Calculated properties

Formula & Symmetry & System & Functional & Remark & Result \\
\hline
Nb-Ru-Co-Al compound NbRu5CoAl5 & I-4m2 & external pressure of 3 GPa & rev-vdW-DF2 & - & density of states within about 0.4 eV of the Fermi energy 0.574 states/eV per atom \\
TiMo3Se6Te2 & Imm2 & external pressure of 2 GPa & r2SCAN+D3(BJ) & - & density of states within about 0.4 eV of the Fermi energy 0.402 states/eV per atom \\
Co6PtGe4 & P3m1 & -1.5% biaxial strain in the (0001) plane & HSE06 & doubtful: this method may have relaxed the cell to another structure than the given one & density of states within about 0.4 eV of the Fermi energy 0.248 states/eV per atom; spin polarization ratio near the Fermi energy -5.45 %; maximum local spin moment 1.981 Bohr magnetons; elastic strain energy 5.762 meV atom⁻¹; average in-plane stress (tensile positive) -4.303 GPa \\
NbW3Se7Te & P3m1 & - & OFR2 & - & density of states within about 0.4 eV of the Fermi energy 0.270 states/eV per atom \\